We ran optB88-vdW//rev-vdW-DF2 on cyclo[C(CH$_{3}$)(NCH$_{3}$)N(CH$_{3}$)SiH]* → cyclo[C(CH$_{3}$)(NCH$_{3}$)N(CH$_{3}$)Si]* + H* on the Ni/Si-terminated NiSi(010) surface (axes b < a < c) (remark: the same calculation in rev-vdW-DF2 missed its lab check; only an estimate, as no saddle converged) and found that its activation energy (E$_{a}$) relative to the adsorbed reactant state is 0.16 eV.

When the reaction 2 AlH3(N(CH3)3)(g) + WO2Cl2(g) → W(s) + 2 AlCl(g) + 4/3 N(CH3)3(g) + 2 CO(g) + 6 H2(g) + 1/3 N2(g) is calculated with r2SCAN+rVV10//rev-vdW-DF2 (remark: this method missed its lab check, putting depositions too far uphill), the ΔE$_{el}$ for the reaction is 6.99 eV, the Gibbs free energy change at 200 °C for gaseous reactants and products each at 1 bar is 0.58 eV, the Gibbs free energy change at 300 °C for gaseous reactants and products each at 1 bar is -0.56 eV and the Gibbs free energy change at 400 °C for gaseous reactants and products each at 1 bar is -1.71 eV.

We ran DFT-HSE06 on the silicon–oxygen complex ($\mathrm{Si_{La}}$–$\mathrm{O_{i}}$) in hexagonal lanthanum sesquioxide in P$\bar{3}$m1, #164 (charge 0, spin 1/2, about C1 symmetry, nucleus: Si with 4 O at 1.65 to 1.66 Å, part of the defect, 3.07 Å from the atom with the most spin) (remark: this charge is never the stable one; the isotropic part lacks core polarization) and found that its ²⁹Si HFC A$_{xx}$ (principal value of smallest magnitude) is 15.5 MHz, its ²⁹Si principal hyperfine coupling constant (intermediate in magnitude) is 16.7 MHz and its ²⁹Si A-tensor eigenvalue of greatest magnitude is 17.6 MHz.

We ran rev-vdW-DF2//r2SCAN+rVV10 on the reaction Si-O-H* + SiMe3(NMe2) → Si-O-SiMe3* + HNMe2 (next cycle's ligand exchange; following O-H* + SiCl4 → O-SiCl3* + HCl and then O-SiCl3* + H2O → O-SiCl2(OH)* + HCl and then O-SiCl2(OH)* + H2O → O-SiCl(OH)2* + HCl and then O-SiCl(OH)2* + H2O → O-Si(OH)3* + HCl; the grafted Si is bonded to one O of the surface) on α-cristobalite SiO$_{2}$(101) with a single-silanol surface concentration of 4.9 × 10¹⁴ cm⁻² (1.63 nm² cell) (remark: not checked against measurements) and found that its pre-reaction adsorption energy (negative = energetically favorable) is -0.94 eV, its energy of the separated products relative to the separated reactants is -0.91 eV, its reaction energy from separated reactants to separated products at the most favorable site found is -0.99 eV, its ΔE$_{rxn}$ from separated reactants to products still adsorbed on the surface is -1.22 eV and its E$_{des}$ of the gas-phase product is 0.31 eV.

We ran PBEsol on HSE06 geometries on an iron interstitial in gallium monoarsenide (charge +2, spin 2, about C3v symmetry, nucleus: As with 4 Ga at 2.51 to 2.52 Å and 1 Fe at 2.61 Å, 2.61 Å from the atom with the most spin) and found that its net spin within the atom's Voronoi cell is 0.084 electrons.

When a Ga atom (bonded to 4 O; 3.28 Å from the defect) at an O vacancy holding two H (charge 0; as two H on metals; the missing O was bonded to 1 In and 2 Zn; nearest metals Zn at 2.0 Å, In at 2.0 Å, Zn at 2.3 Å, In at 3.2 Å and Ga at 3.5 Å) in amorphous 3:1:2 indium-gallium-zinc oxide is calculated with DFT-r2SCAN (remark: such values missed their lab check; a learned potential made the glass), the ⁷¹Ga QCC (C_Q) is 19.7 MHz and the EFG tensor asymmetry is 0.20.

We ran ωB97M-V/SMD//B3LYP-D4 on the aqueous cleavage of the Si-H bond of Si(SiH3)3-H (a cluster model of silicon) by water (6 further explicit waters, in pure water, direct path with no adduct) (remark: this method missed its lab check) and found that its overall free-energy barrier ΔG‡ (25 °C, largest climb from the reactants or any earlier minimum) is 141.6 kJ/mol and its lg(k/s⁻¹) per bond from Eyring theory in pure H2O at 25 °C is -12.0.

We ran transition-state theory on r2SCAN+rVV10 on a single silicon adatom on a bare MgO(100) surface (remark: this method missed its lab check on barriers; assumes that the spin changes freely along the path) and found that its adatom hop rate per path along the easy diffusion direction at 25 °C is 4.4e-06 s⁻¹, its adatom hop rate per path along the easy diffusion direction at 100 °C is 0.016 s⁻¹, its adatom hop rate per path along the easy diffusion direction at 250 °C is 170 s⁻¹ and its adatom hop rate per path along the easy diffusion direction at 400 °C is 31000 s⁻¹.

When Mn on Si's site in 3C-SiC in F-43m (3C polytype, charge -1, spin 2, about Cs symmetry, nucleus: C with 3 Si at 1.82 to 1.86 Å and 1 Mn at 2.01 Å, 2.01 Å from the atom with the most spin, mean of 2 alike) is calculated with PBEsol on HSE06 geometries, the isotropic ¹³C hyperfine coupling constant is -7.33 MHz, the ¹³C anisotropic hyperfine parameter b (A∥ = a + 2b) is -0.90 MHz and the net spin within the atom's Voronoi cell is 0.022 electrons.

We ran PBEsol on HSE06 geometries on B on Al's site next to a vacancy of Al in wurtzite AlN in P63mc (charge -1, spin 1, about C1 symmetry, nucleus: Al with 4 N at 1.87 to 1.93 Å, 3.02 Å from the atom with the most spin) and found that its e²qQ/h of ²⁷Al is 5.42 MHz and its net spin within the atom's Voronoi cell is 0.002 electrons.

When the etch reaction InF3(s) + 3 Hdmae(g) → In(dmae)3(g) + 3 HF(g) (dmae = 2-dimethylaminoethoxide) of InF$_{3}$ (bulk) in R-3c is calculated with ωB97M-V//r2SCAN+rVV10 (remark: only r2SCAN+rVV10 has a lab check's verdict), the total reaction energy per atom removed is 2.57 eV.

When CH$_{3}$CH(CH$_{3}$)OH(a) → CH$_{3}$CH(CH$_{2}$)OH(a) + H(a) on Ru(0001) precovered with 2.9 trimethylenemethane/nm² (1.02 nm² cell, tmm: trimethylenemethane) is calculated with r2SCAN+rVV10//rev-vdW-DF2 (remark: the same calculation in rev-vdW-DF2 missed its lab check on clean surfaces' barriers; it binds differently on the clean surface), the transition-state energy relative to that on the clean surface, both referenced to the gas phase is 1.19 eV.

When an O vacancy with extra F near the Ga-terminated GaAs(001)/Al$_{2}$O$_{3}$ interface (0.1 Å into the amorphous Al2O3 from interface 1, the upper cation-terminated (001) face of GaAs against Al2O3) is calculated with HISS (remark: one site in one model; not checked against measurements), the E$_{b}$(F) at constant q = -1 (vs. free F atom, E$_{b}$ > 0 means bound) is 6.38 eV.

We ran RPBE ΔSCF on r2SCAN+rVV10 geometries on a surface Cu atom (bonded to 9 Cu, and to Si of the adsorbate; level with the adsorbate-free surface's top heavy atom; Cu-Cu 2.49 to 2.54 Å, Cu-adsorbate Si 2.83 Å) beside intact adsorbed SiF2 on clean Cu(111) surface (coverage 1.14 per nm²) (remark: its lab check passed, but had no case like this) and found that its Cu 2p3/2 core-level binding energy relative to E$_{F}$ (calibrated against one experimental peak) is 932.60 eV and its E$_{B}$(Cu 2p3/2) − E$_{B}$(substrate Cu 2p3/2) is -0.21 eV.

We ran r2SCAN + T-matrix and Boltzmann transport on ruthenium incorporated on the zinc sublattice in zinc monoxide (charge +2, no free-carrier scattering, 1e20 defects/cm³) (remark: this method missed its lab check on dopants that give free carriers) and found that its mode-averaged phonon scattering rate at 1.5 THz due solely to defect-induced mass disorder is 0.37 ns⁻¹, its mode-averaged phonon scattering rate at 2 THz due solely to defect-induced mass disorder is 1.7 ns⁻¹, its mode-averaged phonon scattering rate at 3 THz due solely to defect-induced mass disorder is 14 ns⁻¹ and its mode-averaged phonon scattering rate at 4 THz due solely to defect-induced mass disorder is 11 ns⁻¹.

When Pd on Ta's site in B-Ta2O5 in C2/c is calculated with DD-RSH-CAM (remark: a charge may not be stable; a further charge may be stable), the lowest thermodynamically stable charge state is -5 e.

When the reaction Sb(CH3)3(g) → Sb(CH3)2* + CH3* (dissociative adsorption; Sb(CH3)2 goes to the As atom and CH3 to the Al atom) at two bonded surface atoms (bare Al and bare As) on clean AlAs(110) surface (1.36 nm² cell) is calculated with HSE06-D3(BJ)//r2SCAN+rVV10 (remark: not checked against measurements), the pre-reaction adsorption energy (negative = energetically favorable) is -1.54 eV and the ΔE$_{rxn}$ (separated reactants → product) is -2.00 eV.

When magnesium incorporated on the tin sublattice in rutile tin(IV) oxide (charge -1, 1 unpaired electron, no free-carrier scattering, 1e20 defects/cm³, averaged over directions) is calculated with HSE06 (partly with r2SCAN force constants) + T-matrix and Boltzmann transport (remark: the same calculation in r2SCAN missed its lab check on dopants that give free carriers; the defect's scattering is probably a little low; leaves out scattering by the defect's spin or reorientation; the change in the bonds probably reaches beyond the atoms calculated), the κ$_{ph}$ at T = 200 K is 48.0 W/m-K, the κ$_{ph}$ at T = 400 K is 25.6 W/m-K and the κ$_{ph}$ at T = 600 K is 17.5 W/m-K.

When a Ga atom (with a share of the trapped electrons; neighbours O at 1.91, 1.96 and 1.99 Å; nearest metal Zn at 2.46 Å; 1.59 Å from the defect) at an O vacancy (charge 0; the missing O was bonded to 2 Ga and 1 Zn; nearest metals Ga at 1.6 Å, Zn at 1.8 Å, Ga at 2.3 Å, Ga at 2.5 Å and Zn at 3.4 Å) in amorphous ternary oxide containing gallium and zinc in a mole ratio of 2 to 1 is calculated with r2SCAN ΔSCF (remark: not checked against measurements; a learned potential made the glass), the gallium 2p core-level binding energy minus its mean value in the film without defects is -0.66 eV.

We ran r2SCAN on HSE06 geometries on C on O's site next to Mg on Hf's site in monoclinic HfO2 in P21/c (charge 0, spin 1, on the O site with 3 Hf at a mean 2.08 Å, about C1 symmetry, nucleus: O with 3 Hf at 2.13 to 2.18 Å and 1 Mg at 2.29 Å, 2.68 Å from the atom with the most spin) (remark: the ground state is unsure) and found that its oxygen-17 quadrupole coupling constant (QCC) is 0.90 MHz and its net spin within the atom's Voronoi cell is 0.043 electrons.

We ran rev-vdW-DF2 on Ni(iPr-dad)2 adsorbed on Al/Ni-terminated NiAl(110) precovered with 1.8 CH3CH(CH2)CH3 per nm² (1.64 nm² cell, iPr-dad: 1,4-diisopropyl-1,4-diazabutadiene) (remark: this method missed its lab check on clean surfaces) and found that its surface binding energy of the adsorbate, E$_{b}$ (negative if bound) is -1.19 eV and its change in adsorption energy relative to the clean surface (positive = weaker binding) is -0.02 eV.

When interstitial H in non-crystalline In-Si oxide of metal ratio In:Si = 14:1 (mean over sites) is calculated with HISS (remark: a learned potential made the glass; leaves out levels buried in the valence band, so may be too shallow), the E$_{KS}$(H, occupied) − E$_{C}$ at charge state -1 is -2.28 eV.

We ran RPBE on Co at the coincidence interface of Ir(111) with Al-terminated α-Al2O3(0001) (one solute atom per 0.77 nm², matched at 3:1 surface cells, rotated by 30°, Al2O3 strained by -1.1% and -1.1%) (remark: not checked against measurements; an idealized interface, with no sites tried inside the Al2O3; the cell's two interfaces act on each other across the thin layer) and found that its impurity segregation energy from substitutional solution in bulk iridium, energetically most favourable site (negative if bound) is -0.33 eV.

We ran r2SCAN on r2SCAN+rVV10 geometries on WSe$_{2}$ (2H polytype, P63/mmc) containing 6.7×10²⁰ Ru atoms per cm³ on 4.17% of its W lattice sites (bulk layered crystal, periodic array of neutral dopants, at the undoped r2SCAN+rVV10 lattice, site symmetry mm2, no spin-orbit coupling) (remark: not checked against measurements; another form is close in energy, and other methods may prefer it) and found that its mean E − E$_{VBM}$ of the Ru d level in the CB is 1.35 eV, its minimum energy E$_{min}$ of the Ru d-derived band in the CB (vs. VBM) is 1.09 eV, its upper edge of the Ru d level in the conduction band relative to the VBM is 1.50 eV, its filling factor of the Ru d level inside the conduction band (CB) is 0.0 % and its Ru contribution to the Ru d-derived level in the conduction band is 32 %.